amorphous InGaO_x (In/Ga = 3/1), O atom (bonded to 3 In; 2.96 Å from the defect) at an O vacancy (charge +2; the missing O was bonded to 3 In and 1 Ga; nearest metals In at 2.1 Å, In at 2.2 Å, In at 2.6 Å, Ga at 2.6 Å and In at 3.6 Å) by r²SCAN (remark: such values missed their lab check; a learned potential made the glass) → C_Q (e²qQ/h) of ¹⁷O 5.81 MHz, asymmetry parameter of the nuclear quadrupole interaction 0.60
TaSi<sub>2</sub> (tantalum disilicide) (space group No. 180), Cr<sub>i</sub> diffusion by r²SCAN → Bader atomic charge of chromium in the transition-state configuration -0.27 e, m_Cr at the TS 0.65 Bohr magnetons, transition-state relaxation volume 18.8 Å³, shortest Cr-Si interatomic distance at the saddle point 2.10 angstrom, shortest Cr-Ta interatomic distance at the saddle point 2.42 angstrom
gaseous IrCl3 by r2SCAN-D4//PBE0-D3(BJ) → energy of the singlet relative to the triplet 18.7 kJ/mol
O-deficient, La-doped monoclinic HfO<sub>2</sub> (P21/c), 6.25% of cation sites holding La and 1.56% of O sites empty for charge neutrality, lattice-matched to the polar phase's (001) plane under 0% biaxial strain, own minimum-energy orientation, cation disorder from a single Hf<sub>30</sub>La<sub>2</sub>O<sub>63</sub> SQS by r²SCAN (remark: not checked against measurements) → computed energy band gap (counting any defect levels) 4.17 eV
clean (110)-oriented AlSb surface, reaction AsH2C(CH3)3(g) → AsHC(CH3)3* + H* (dissociative adsorption; AsHC(CH3)3 goes to the Al atom and H to the Sb atom) at two bonded surface atoms (bare Al and bare Sb), cell cross-section 1.61 nm² parallel to the surface by r2SCAN+rVV10 (remark: not checked against measurements) → adsorption energy before reaction (negative if bound) -1.15 eV, product energy referenced to the separated reactants -0.58 eV
α-quartz germanium dioxide (space group No. 152), Li interstitial by DD-RSH-CAM (remark: a lower state may be missing; the host's gap may be too wide; this method missed its lab check) → (+1/0) donor level below the conduction band 0.28 eV
3C-SiC (space group F-43m), Ga on C's site, charge +1, 2 unpaired electrons, no free-carrier scattering, 1e20 defects/cm³ by HSE06 (partly with r2SCAN force constants) + T-matrix and Boltzmann transport (remark: the same calculation in r2SCAN missed its lab check on dopants that give free carriers; the defect's scattering is probably a little low; leaves out scattering by the defect's spin or reorientation; rough, as its electronic state depends on the k-points) → average inverse relaxation time for phonon-defect scattering at 2 THz 1.5 ns⁻¹, average inverse relaxation time for phonon-defect scattering at 3 THz 18 ns⁻¹, average inverse relaxation time for phonon-defect scattering at 4 THz 500 ns⁻¹, average inverse relaxation time for phonon-defect scattering at 6 THz 280 ns⁻¹, average inverse relaxation time for phonon-defect scattering at 8 THz 190 ns⁻¹, average inverse relaxation time for phonon-defect scattering at 12 THz 150 ns⁻¹
non-crystalline In–Ga–Zn oxide with [In]:[Ga]:[Zn] = 2:3:1, O atom (bonded to 1 In and 2 Ga; 3.29 Å from the defect) at interstitial H (charge +1; as a hydroxyl; nearest metals Ga at 2.3 Å, Ga at 2.6 Å, In at 2.6 Å, In at 3.0 Å and Ga at 3.0 Å) by HSE06 on r2SCAN geometries (remark: such values missed their lab check; a learned potential made the glass) → C_Q (e²qQ/h) of ¹⁷O 5.68 MHz
non-crystalline In–Ga–Zn oxide with [In]:[Ga]:[Zn] = 5:1:6, Zn atom (bonded to 4 O; 3.34 Å from the defect) at interstitial H (charge -1; as H on metal; nearest metals Zn at 1.7 Å, In at 1.9 Å, Zn at 2.2 Å, Zn at 3.3 Å and In at 3.5 Å) by r²SCAN (remark: such values missed their lab check; a learned potential made the glass; usually not the lowest form at this charge) → ⁶⁷Zn C_Q 26.3 MHz, asymmetry parameter of the nuclear quadrupole interaction 0.55
hexagonal lanthanum oxide (space group No. 164), vanadium dopant on a La site, charge 0, spin 1, about C3v symmetry, nucleus: La with 7 O at 2.36 to 2.75 Å, 3.93 Å from the atom with the most spin, mean of 6 alike by r2SCAN on HSE06 geometries → atomic spin population (Voronoi partitioning) 0.003 electrons
monoclinic HfO2 (space group P21/c), N on O's site next to Ta on Hf's site, charge 0, on the O site with 4 Hf at 2.14 to 2.25 Å, atom: Hf with 6 O at 2.04 to 2.27 Å and 1 N at 2.17 Å, 2.2 Å from the defect by r2SCAN ΔSCF (remark: such values missed their lab check, which had only other elements; the frozen core may make Hf's shifts 10 to 20% too large) → Hf 4f binding energy shift with respect to the pristine bulk -0.32 eV, initial-state term of ΔE<sub>B</sub>(Hf 4f) (defective minus perfect crystal) -0.21 eV, core-hole screening component of the hafnium 4f XPS chemical shift vs. the defect-free crystal -0.11 eV
CH<sub>2</sub>NCHCH(ads) → CHCHN(ads) + CH<sub>2</sub>(ads) on Ni<sub>2</sub>Al<sub>3</sub>(10-11) with Al termination by rev-vdW-DF2 (remark: not checked against measurements) → ΔE of reaction with adsorbates at infinite separation -0.79 eV
hexagonal boron nitride, C dopant on a N site complexed with a Si dopant on a B site, at the measured lattice, charge +1, spin 1/2, about Cs symmetry, nucleus: B with 3 N at 1.44 to 1.46 Å, 2.79 Å from the atom with the most spin by HSE (remark: in a test radical the isotropic part was over 25% off the all-electron value) → A(¹¹B) principal value (smallest in magnitude) -0.49 MHz, intermediate-magnitude principal value of the ¹¹B hyperfine tensor -1.82 MHz, ¹¹B hyperfine tensor eigenvalue of largest magnitude -2.63 MHz, part of the ¹¹B hyperfine constant a<sub>iso</sub> due to core-electron spin polarization -0.85 MHz
interstitial H in amorphous In2O3 (in cells of 150 atoms), model 5 (150 atoms/cell) by DD-PBE0 + transition-state theory with r2SCAN prefactors (remark: a learned potential made the glass; the activation energy is too high, to judge by measurements on In-Ga-Zn oxides) → log10(D [cm²/s]) (q = +1, T = 100 °C) -16.7, log10(D [cm²/s]) (q = +1, T = 200 °C) -13.3, log10(D [cm²/s]) (q = +1, T = 300 °C) -11.1, log10(D [cm²/s]) (q = +1, T = 400 °C) -9.6
4H polytype of SiC (P6₃mc) with vanadium substituted for 6.25% of its silicon atoms (3.0×10²¹ dopants per cm³), periodic array of neutral dopants, site beside 4 C (quasi-cubic), at the undoped r2SCAN lattice, no spin-orbit coupling by r²SCAN (remark: not checked against measurements) → mean energy of the second-lowest majority-spin V d level in the conduction band relative to the VBM 4.63 eV, bottom of the second-lowest V d level in the conduction band in the majority-spin channel, referenced to the valence band maximum 3.84 eV, top of the second-lowest majority-spin V d-derived conduction-band level, measured from the valence band maximum 5.43 eV, electron occupancy of the next-to-lowest majority-spin V d level lying in the conduction band 0.0 %, share on V of the second-lowest majority-spin V d level in the conduction band 32 %
pristine (10-10) surface of wurtzite ZnO, ordered monolayer of the phosphonic acid C11H25O3P (R-PO(OH)2 → RPO3H* + H*, R = undecyl, H* on a surface anion) by r2SCAN+rVV10 on rev-vdW-DF2 geometries (remark: not checked against measurements; a small difference, which magnifies errors; at one density or more, a proton has passed between the heads, so the equation gives their average form) → energy change per molecule added on taking the packing density from 2.98 to 3.98 per nm² (negative if energy is released) -3.2 eV